DFT results

Within RPBE on rescaled rev-vdW-DF2 geometries, Mo(111) with one Mo atom 2.5 Å below the surface replaced by N (N relaxes off the site) (remark: the same calculation in rev-vdW-DF2 missed its lab check on pure metals; metastable, as a structure with a displaced host atom lies lower) is found to have a N-on-Mo defect formation energy E_f (chemical potentials: gas-phase NH3 − 3/2 H2 for N, elemental solid for Mo) of 2.59 eV and an energy change on moving the impurity to this site from an equivalent site 5.2 Å below the surface of -0.25 eV. Within r²SCAN, interstitial H in amorphous Ga-Zn oxide (Ga:Zn = 1:1) (charge 0, with H bonded to Zn at 1.76 Å, and 2.22 Å from the nearest O) (remark: a learned potential made the glass) is found to have a Bader charge on H of -0.08 e. gaseous AlH(vinyl)⁺ (singlet, cation of: hydrido(vinyl)aluminium) was studied in ωB97X-D3(BJ), where its distance from the aluminum centre to a ligand hydrogen atom equals 1.551 Å, its distance from the aluminum centre to a ligand carbon atom equals 1.879 Å and its angle C-Al-H equals 177 degrees. Within ωB97X-D3(BJ), gaseous TiBr (name: titanium monobromide) is found to have a net Hirshfeld charge on the Ti atom of 0.29 e, a net Hirshfeld charge on the Br atom of -0.29 e, a Hirshfeld spin density on Ti of 2.94 and a Hirshfeld spin density on Br of 0.06. Co (cobalt) (P6_3/mmc, No. 194) (in compression along [0001], other stresses relaxed) was studied in r²SCAN (remark: not checked against measurements), where its ideal strength in compression (first peak of true stress vs. strain) equals 45.9 GPa and its engineering compressive strain at the ideal compressive strength equals 14 %. Within RPBE, Si diffusion in fcc Al (bulk) (remark: the same calculation in r2SCAN missed its lab check) is found to have a relative energy of substitutional Si, referenced to the most stable Si state there of 0.00 eV and an E(Si_Al + V_Al pair) − E(most stable Si state there) of 0.59 eV. Within r²SCAN, diffusion of the B_La-Va_La complex in hexagonal lanthanum oxide (P-3m1, No. 164) (path: the lowest for long-range travel within one plane, charge -3) (remark: a rival form or path lies close; not checked against measurements) is found to have a migration energy E_m at ΔV/V_0 = -1.5% (hydrostatic) of 1.464 eV, a migration energy E_m at ΔV/V_0 = +1.5% (hydrostatic) of 1.513 eV and a migration energy at +1% strain under uniaxial stress along [100], most favorable orientation of 1.553 eV. The reaction OH* + BuSH → SBu* + H2O (BuSH = butanethiol) on TiN(111), with a full layer of O in the places of the next N, and H on one O in three (0.93 nm² cell, gas at 10 Pa) was studied in transition-state theory on rev-vdW-DF2//r²SCAN+rVV10 (remark: not checked against measurements), where its log10(k_des/s⁻¹) of the gaseous product at 250 °C equals 12.9. Within PBE0-D3(BJ)//ωB97X-D3(BJ), the gas-phase ion-pair formation e⁻ + IrCp(NMe3) → Ir(NMe3)⁺ (rearranged) + Cp⁻ + e⁻ (remark: not checked against measurements) is found to have an E_th (thermochemical, 0 K) of 7.58 eV. Within CCSD(T)//ωB97X-D3(BJ), the gas-phase protolysis MoCp(CO)2(NO) + HCl → MoCl(CO)2(NO) + CpH (remark: the same calculation in ωB97M-V missed its lab check on transition metals' reaction enthalpies) is found to have a ΔH_rxn at 298 K of 115.1 kJ/mol. A substitutional As impurity at the Si site (As_Si) in ZrSiO4 (zirconium silicate) (I4_1/amd, No. 141) was studied in r²SCAN, where its arsenic Bader net charge at a total defect charge of +1 equals 2.88 e and its arsenic Bader net charge at a total defect charge of -1 equals 1.83 e. Within RPBE + transition-state theory with r²SCAN vibrations, the Al vacancy on Al/Zr-terminated CrB-type ZrAl(001) (ideal cut) (remark: the same calculation in r2SCAN missed its lab check on pure metals' adatoms; this ideal face wouldn't be stable in equilibrium) is found to have a log10 of the single-defect diffusivity in the [100] direction in cm² s⁻¹ at 300 °C of -9.2, a log10 of the mass-transfer surface diffusivity δ_s·D_s in cm^3/s along [100] at 100 °C, stoichiometric composition of -29.7, a log10 of the mass-transfer surface diffusivity δ_s·D_s in cm^3/s along [100] at 300 °C, stoichiometric composition of -23.0 and a log10 of the mass-transfer surface diffusivity δ_s·D_s in cm^3/s along [100] at 400 °C, stoichiometric composition of -21.1. Within ωB97X-D3(BJ), gaseous nBuNH2 (name: butylamine) is found to have a Hirshfeld fragment charge q(CH3) of 0.00 e, a lowest net charge of one CH2 group from Hirshfeld population analysis of 0.00 e, a highest Hirshfeld charge on any CH2 group of 0.06 e and a Hirshfeld fragment charge q(NH2) of -0.05 e. Interstitial F in diamond cubic Si (Fd-3m) (charge -1, no free-carrier scattering, 1e20 defects/cm³) was studied in PBEsol (partly with r²SCAN force constants) + T-matrix and Boltzmann transport (remark: the same calculation in r2SCAN missed its lab check on dopants that give free carriers), where its 300 K lattice thermal conductivity with phonon MFPs boundary-limited to 20 nm equals 12.5 W/(m·K), its 300 K lattice thermal conductivity with phonon MFPs boundary-limited to 100 nm equals 24.2 W/(m·K) and its 300 K lattice thermal conductivity with phonon MFPs boundary-limited to 1000 nm equals 42.7 W/(m·K). Within rev-vdW-DF2, NO adsorbed on Si-terminated NbSi2(10-12) (remark: the surface itself rearranges; some starts fell apart, so it may be short-lived) is found to have an adsorption-induced change in zero-point energy of 0.05 eV, a net Bader charge of the adsorbate of -1.65 e, an adsorbate-induced work function change, one adsorbate per 1.53 nm² of -0.11 eV and a highest unscaled harmonic adsorbate frequency ω_max of 883 cm^-1. An O atom (bonded to 2 Ga and 1 Zn; 3.95 Å from the defect) at an O vacancy (charge 0; the missing O was bonded to 2 In and 1 Zn; nearest metals In at 2.1 Å, In at 2.2 Å, Zn at 2.5 Å, Zn at 2.8 Å and Zn at 3.6 Å) in amorphous InGaZnO4 with a low mass density of 4.75 g cm⁻³ was studied in LAK on r²SCAN geometries (remark: such values missed their lab check; a learned potential made the glass; the sign means little, as η is near 1), where its ¹⁷O quadrupolar coupling constant C_Q equals -3.73 MHz. Slip by 1/6[11-2] on (111) in Cu (Fm-3m) (under 2% compressive biaxial strain in the plane) was studied in LDA on r²SCAN geometries (remark: not checked against measurements), where its unstable stacking-fault energy, relaxed only along the normal equals 181 mJ/m² and its GSFE at full slip (normal relaxation only) equals 42.3 mJ/m². Within HSE06, a C interstitial (C_i) in monoclinic hafnium oxide (charge +1, spin 1/2, about C1 symmetry, nucleus: Hf with 7 O at 2.04 to 2.32 Å, 3.35 Å from the atom with the most spin) (remark: the isotropic part lacks core polarization) is found to have a ¹⁷⁷Hf A-tensor eigenvalue of smallest magnitude of 13.9 MHz, an intermediate-magnitude principal value of the ¹⁷⁷Hf hyperfine tensor of 14.0 MHz and a largest-magnitude principal value of the ¹⁷⁷Hf hyperfine tensor of 17.5 MHz. the gas-phase reaction SiCl3OCH(CH3)2 → SiCl3OC(CH3)2 + H was studied in ωB97M(2)//PBE0-D3(BJ) (remark: not checked against measurements), where its enthalpy of reaction at 298 K equals 404.9 kJ/mol. Within r²SCAN, sulfur on Mo sites in the tetragonal MoSi2(110) / Ti-terminated TiN(111) coincidence interface (most stable site, one solute atom per 0.71 nm², matched at 4:9 surface cells, rotated by 0.1°, TiN strained by 0.9% and 0.6%) (remark: an idealized interface, with no sites tried inside the TiN) is found to have a smallest S-Si spacing around the S solute of 2.23 Å, a smallest S-Mo spacing around the S solute of 2.58 Å, a smallest S-Ti spacing around the S solute of 2.65 Å, a S solute charge from Bader analysis of -1.43 e, a Hirshfeld magnetic moment on the S solute atom of 0.00 μB and a volume of the Voronoi polyhedron around the S solute of 14.9 Å^3. polar orthorhombic (Pca21) ZrO2 with Ca on 3.12% of the cation sites and compensating vacancies on 1.56% of the O sites ((111) film at -1% biaxial strain, one quasi-random Zr31CaO63 cell) was studied in r²SCAN (remark: not checked against measurements), where its lattice constant a equals 5.265 Å, its lattice constant b equals 5.061 Å and its c equals 5.101 Å. A Zn atom (bonded to 5 O; 3.81 Å from the defect) at an O vacancy (charge +2; the missing O was bonded to 3 In and 2 Zn; nearest metals Zn at 2.2 Å, In at 2.4 Å, In at 2.4 Å, Zn at 2.4 Å and In at 2.6 Å) in amorphous In-Zn mixed oxide with a molar In-to-Zn ratio of 1:2 was studied in r²SCAN (remark: such values missed their lab check; a learned potential made the glass; the sign means little, as η is near 1), where its ⁶⁷Zn C_Q equals -30.0 MHz and its quadrupole asymmetry parameter η equals 0.93. monoclinic (P21/c) HfO2 with Al on 3.12% of the cation sites and F on 1.56% of the anion sites (stress-free, one quasi-random Hf31AlO63F cell) was studied in r²SCAN+rVV10, where its effective coordination number around F equals 3.0 and its mean bond distance of F to its bonded neighbours equals 2.231 Å. Nb5B6 (Cmmm, No. 65) (r2SCAN structure, axes a < c < b) was studied in r²SCAN + spin-orbit coupling + Boltzmann transport with a constant mean free path (remark: not checked against measurements), where its Δρ_⊥/ρ_0 (orbital, averaged over three axes, Bλ = 100 T·nm) equals 2.0 %, its Δρ_⊥/ρ_0 (orbital, averaged over three axes, Bλ = 1000 T·nm) equals 52 %, its longitudinal orbital MR ratio [ρ(B) − ρ(0)]/ρ(0) at Bℓ = 100 T nm, three-axis mean equals 0.79 % and its longitudinal orbital MR ratio [ρ(B) − ρ(0)]/ρ(0) at Bℓ = 1000 T nm, three-axis mean equals 15 %. Within r²SCAN + T-matrix and Boltzmann transport, the gallium monovacancy (V_Ga) in beta-gallium oxide (tetrahedral Ga site, charge -3, no free-carrier scattering, averaged over directions) (remark: this method missed its lab check on dopants that give free carriers; the defect's scattering is probably a little low; the change in the bonds probably reaches beyond the atoms calculated; a lower structure may have been missed; this charge state may not be the stable one) is found to have a threshold defect concentration (10% decrease in lattice thermal conductivity κ_lat, 300 K) of 2.4e+19 cm^-3 and a threshold defect concentration (50% decrease in lattice thermal conductivity κ_lat, 300 K) of 3.6e+20 cm^-3. Within CCSD(T)//ωB97X-D3(BJ), the gas-phase ion-pair formation e⁻ + SnHEt2 → SnEt2⁺ + H⁻ + e⁻ (remark: not checked against measurements) is found to have an E_th (thermochemical, 0 K) of 8.72 eV. An O–H defect pair (O_N–H_i) in sinoite (disilicon dinitride oxide) (charge -1, spin 1/2, about C1 symmetry, nucleus: O with 2 Si at 1.66 to 1.76 Å, 1.76 Å from the atom with the most spin) was studied in PBEsol on HSE06 geometries (remark: this charge is never the stable one), where its isotropic part of the ¹⁷O hyperfine tensor equals -80.1 MHz, its uniaxial hyperfine constant b of the oxygen-17 nucleus (A∥ = a + 2b) equals -30.9 MHz, its ¹⁷O quadrupole coupling constant equals 3.33 MHz and its Voronoi spin population of the atom equals 0.185 electrons. Within scalar-relativistic r²SCAN, an isolated neutral F–Tc atom pair (lowest electronic state found, spin-unrestricted) is found to have a ⟨S²⟩ value at R = 1.1 Å of 0.00, a ⟨S²⟩ value at R = 1.2 Å of 0.00, a ⟨S²⟩ value at R = 1.3 Å of 6.00, a ⟨S²⟩ value at R = 1.4 Å of 6.00, a ⟨S²⟩ value at R = 1.5 Å of 6.00 and a ⟨S²⟩ value at R = 1.6 Å of 6.00. gaseous ReO2(OH)⁺ (doublet, cation of: hydroxodioxorhenium) was studied in ωB97X-D3(BJ), where its net Hirshfeld charge on the Re atom equals 1.17 e, its partial charge (Hirshfeld) per terminal O on the central Re equals -0.13 e, its Hirshfeld partial charge of the OH fragment equals 0.09 e, its Hirshfeld spin density on Re equals 0.91, its Hirshfeld ρ_s per terminal O at the central Re equals 0.02 and its integrated spin density on the OH ligand (Hirshfeld partitioning) equals 0.02. A Ge–Mg defect pair (Ge_Si–Mg_Si) in quartz (silica) (P3_221, No. 154) (charge -2, atom: Ge with 4 O at 1.68 to 1.78 Å, part of the defect) was studied in r²SCAN, where its net Bader charge on Ge in the ground state equals 2.50 e. The etch step (*N)2(*NH)Si(NH2) + HF(g) → (*N)2(*NH)SiF + NH3(g) (HF replacing NH2) on amorphous Si3N4 slab bearing 4.3 NH2 and 4.3 NH per square nanometer of surface (at the Si that starts bonded to N at 1.71, N at 1.71, N at 1.81 and N at 1.85 Å, whose 1.71 Å bond breaks, 1.16 nm² cell) was studied in r²SCAN+rVV10 (remark: not checked against measurements; its edge-sharing tetrahedra may be unusually reactive; one patch of a glass that a learned potential made; one site of one small amorphous model; other bonds change too; the surface is metastable, as it has a lower form), where its relative energy of the separated products (separated reactants = 0) equals -0.92 eV, its final-state energy relative to the separated reactants (products still adsorbed) equals -1.50 eV and its E_des of the gaseous product equals 0.58 eV. an O vacancy near the interface of amorphous SiO2 on amorphous InGaZnO4 (0.8 Å into the amorphous InGaZnO4 from interface 1, at a site bonded to 1 Ga + 1 In + 1 Si) was studied in HSE06 (remark: one site in one model), where its total spin magnetic moment (q = +1) equals 1 μB, its smallest Si-Ga spacing across the vacancy for defect charge +1 equals 3.69 Å and its Hirshfeld spin moment of the Si atom carrying the most spin, charge state +1 equals 0.52 μB.